DFT results

Si(100)-(2×1) passivated with one Br per dimer atom, in which 6.8 Br/nm² have been swapped for F, removal of one surface atom as SiF(g), A = 1.18 nm² per surface cell | rev-vdW-DF2//r2SCAN+rVV10 (remark: not checked against measurements; an upper bound) | minimum removal energy over the sites sampled, any ligands coming from the surface 5.54 eV
amorphous ternary oxide containing indium and gallium in a mole ratio of 1 to 5, In atom (bonded to 6 O; 2.67 Å from the defect) at interstitial H (charge -1; as a hydroxyl; nearest metals Ga at 2.2 Å, Ga at 2.4 Å, In at 2.7 Å, In at 3.0 Å and Ga at 3.2 Å) | LAK on r2SCAN geometries (remark: such values missed their lab check, which had only other elements; a learned potential made the glass; metals trap two of the electrons, and in HSE06 such forms are almost never as stable as charge +1; includes a lasting rearrangement of the glass) | QCC C_Q for In-115 172 MHz
amorphous In-Ga-Zn oxide (In:Ga:Zn = 2:1:2), In atom (bonded to 4 O; 3.83 Å from the defect) at an O vacancy holding one H (charge -1; as H on metal; the missing O was bonded to 1 In, 1 Ga and 1 Zn; nearest metals Ga at 1.8 Å, Zn at 1.9 Å, Zn at 2.5 Å, In at 2.7 Å and Ga at 3.6 Å) | r2SCAN (remark: not checked against measurements; a learned potential made the glass; it may ionize in a larger cell; metals trap two of the electrons, and in HSE06 such forms are almost never as stable as charge +1; without the cell's charged background, about 0.2 eV higher per unit of positive charge; with the core hole its sign may differ) | In 1s binding energy shift in the initial-state approximation, relative to the In mean in the pristine film 0.01 eV | initial-state In 1s core-level binding energy shift relative to the same atom in the defect-free structure -0.13 eV
O vacancy with added H and F near the interface of GeO2 on Ge(001), within non-crystalline GeO$_2$, 0.4 Å from interface no. 1 | HISS (remark: one site in one model; shallow levels aren't counted) | equilibrium charge state at E$_F$ = E$_{VBM}$ of Ge 2 e | defect charge state with the Fermi level at the Ge conduction band edge 0.00 e
oxygen adatom on rhodium (110) | transition-state theory on RPBE with PBEsol's prefactor (remark: the same calculation in r2SCAN+rVV10 missed its lab check on barriers) | hopping rate per path in the easiest direction at 25 °C 4.5 s⁻¹ | hopping rate per path in the easiest direction at 100 °C 1300 s⁻¹ | hopping rate per path in the easiest direction at 250 °C 850000 s⁻¹ | hopping rate per path in the easiest direction at 400 °C 3.1e+07 s⁻¹
atomic I adsorbed on Ru(0001) precovered with 1.3 dmpd per nm², 1.59 nm² cell, dmpd: 2,4-dimethylpentadienyl | r2SCAN+rVV10//rev-vdW-DF2 (remark: the same calculation in rev-vdW-DF2 missed its lab check on clean surfaces; the clean surface's cell may differ in width) | coverage-induced change in adsorption energy from the clean surface (positive if weaker) 0.09 eV
amorphous AlOF, ligand transfer F* + SOCl2 → Cl* + SOFCl, which hands Cl to a top Al atom (originally bonded to 4 F and 2 O), 1.39 nm² cell | r2SCAN+rVV10 (remark: this method missed its lab check on barriers; a higher saddle may lie on the way; a lower path may exist; one site of one small amorphous model; the barrier may be largely the molecule's release from another site; the starting site has a lower form) | energy barrier from the adsorbed state 1.43 eV | ΔE$_{TS}$ (relative to the separated reactants) 0.43 eV | reverse barrier from an intermediate 0.03 eV
HfZrO4 [Pc], F on O's site next to Ta on Hf's site, polar orthorhombic phase, Hf and Zr in alternate (001) planes, charge -1, spin 1/2, on the O site with 2 Hf and 2 Zr at a mean 2.19 Å, about C1 symmetry, nucleus: F with 2 Zr at 2.16 to 2.33 Å, 1 Hf at 2.21 Å and 1 O at 2.47 Å, part of the defect, 3.08 Å from the atom with the most spin | PBEsol on HSE06 geometries (remark: this charge is never the stable one) | integrated spin magnetization in the atom's Voronoi volume 0.004 electrons